1. rhenium (Re) (P6₃/mmc), substitutional osmium: r²SCAN Bader charge of Os -0.49 e, magnetic moment of Os 0 μB, relaxation volume -0.8 Å³, shortest Os-Re distance 2.73 Å
2. zirconium(IV) carbide (ZrC) (Fm3̄m), substitutional osmium on the carbon site: r²SCAN Bader charge of Os -1.56 e, magnetic moment of Os 0 μB, relaxation volume 16.5 Å³, shortest Os-Zr distance 2.44 Å, shortest Os-C distance 2.97 Å
3. dipalladium silicide (Pd₂Si) (P6̄2m), osmium interstitial migration: r²SCAN Bader charge of Os (at the transition state) -0.96 e, magnetic moment of Os (at the transition state) 0 μB, relaxation volume (at the transition state) 27.8 Å³, shortest Os-Si distance (at the transition state) 2.32 Å, shortest Os-Pd distance (at the transition state) 2.62 Å
4. wolfram (W) (Im3̄m), osmium diffusion via vacancies, on W's site, paired with a vacancy of W: r²SCAN Bader charge of Os (at the transition state) -1.18 e, magnetic moment of Os (at the transition state) 0 μB, relaxation volume (at the transition state) -6.5 Å³, shortest Os-W distance (at the transition state) 2.66 Å
5. Ta₅N₆ (P6₃/mcm), osmium interstitial migration: r²SCAN Bader charge of Os (at the transition state) 0.33 e, magnetic moment of Os (at the transition state) 0 μB, relaxation volume (at the transition state) 17.4 Å³, shortest Os-N distance (at the transition state) 1.93 Å
6. moly disilicide (MoSi₂) (I4/mmm), osmium diffusion via vacancies, on Mo's site, paired with a vacancy of Mo: r²SCAN Bader charge of Os (at the transition state) -1.25 e, magnetic moment of Os (at the transition state) 0 μB, relaxation volume (at the transition state) 5.7 Å³, shortest Os-Si distance (at the transition state) 2.54 Å, shortest Os-Mo distance (at the transition state) 3.10 Å
7. zirconium(III) nitride (ZrN) (Fm3̄m), one extra Os atom, having taken the site of one N, which it pushed off: r²SCAN Bader charge of Os -1.45 e, magnetic moment of Os 0 μB, relaxation volume 27.4 Å³, shortest Os-N distance 1.96 Å, shortest Os-Zr distance 2.40 Å
8. tantalum heminitride (Ta₂N) (P3̄1m), interstitial osmium atom: r²SCAN Bader charge of Os -1.86 e, magnetic moment of Os 0 μB, relaxation volume 20.8 Å³, shortest Os-Ta distance 2.30 Å
9. AlSc (Pm3̄m), osmium diffusion via vacancies, starting from Os on Sc's site and a vacancy of Sc, whose lowest pair has Os moved to Al's site: r²SCAN Bader charge of Os (at the transition state) -3.81 e, magnetic moment of Os (at the transition state) 0 μB, relaxation volume (at the transition state) -16.9 Å³, shortest Os-Al distance (at the transition state) 2.58 Å, shortest Os-Sc distance (at the transition state) 2.83 Å